crystal & space group & case & functional & remark & result \\
\hline
orthorhombic LaIrNi & Imma, No. 74 & - & MACE-MPA-0 (machine-learned potential) & - & ΔEf -0.58 eV atom⁻¹ \\
rhombohedral VTaC2 & R-3m, No. 166 & - & rev-vdW-DF2 & - & N(E) within ~0.2 eV of EF 0.411 states/eV per atom; Fermi velocity averaged over the Fermi surface 4.852 10⁵ m/s \\
monoclinic Cs4Sn4BrCl11 & Pm, No. 6 & - & PBEsol & doubtful: the cell and its end members may not have kept one structure & excess enthalpy over a mechanical mixture of Pnma CsSnBr3 and Pnma CsSnCl3 -0.666 meV per atom \\
Ca3S2Te & P-3m1 & -0.75% biaxial strain in the (0001) plane & PBEsol & - & theoretical minimum direct energy gap 1.828 eV \\
In2GaAl2N5 & R3m & - & PBEsol & - & mh* (harmonic average over directions) 0.390 m_e; Voigt–Reuss–Hill shear modulus 78.80 GPa; modulus of elasticity (Hill average) 204.1 GPa; elastic stiffness constant C11 287.5 GPa; elastic stiffness constant C12 104.1 GPa \\
orthorhombic K3HF2 & Immm, No. 71 & - & LDA & - & mean clamped-ion dielectric constant 2.301; polarization-averaged long-wavelength refractive index 1.517 \\
monoclinic Rh2Co3Ni & C2/m, No. 12 & uniaxially strained by +2% along [001] & HSE12s & doubtful: the cell isn't fully relaxed & magnetic moment per atom 1.66 Bohr magnetons per atom \\
rhombohedral KRb2Ag3Sb2 & R-3m, No. 166 & - & DSH & - & theoretical VBM–CBM gap 2.13 eV \\
tetragonal Zn2SSe & I-42d, No. 122 & biaxial ε∥ = -0.5%, (110) plane & PBEsol & - & theoretical VBM–CBM gap 1.64 eV \\
Cd3Mg3S2Se4 & P-3m1 & - & HSE06 & - & ΔEf -1.01 eV atom⁻¹ \\
kesterite silver zinc tin sulfide & - & at 2 GPa & HSE06 & - & theoretical minimum direct energy gap 1.724 eV \\
orthorhombic W2Co3Al & Cmmm, No. 65 & biaxial ε∥ = -1.2%, (001) plane & HSE06 & - & lowest zone-center optical phonon frequency (negative if imaginary) -28.66 1/cm \\
SiO2 & P6322 & +2.25% shear strain between [11-20] and [1-100] & non-SCC DFTB (tight binding) & - & strain energy Es 0.860 meV per atom; shear stress 0.895 GPa \\
rhombohedral HgCd4Se5 & R3m, No. 160 & - & r2SCAN & - & volume per atom 29.0 Å^3/atom \\
monoclinic Cs2SrPb2Se4 & C2/m, No. 12 & - & DD-RSH-CAM & - & theoretical minimum direct energy gap 2.159 eV \\
orthorhombic TiCrSi4C6 & Pmm2, No. 25 & - & LDA & - & magnetic moment per atom 0.00 Bohr magnetons per atom \\